{"compound": "MgIr₂", "space_group": "P6₃/mmc, #194", "method": "r²SCAN", "shear elastic modulus [GPa]": 65, "E [GPa]": 177}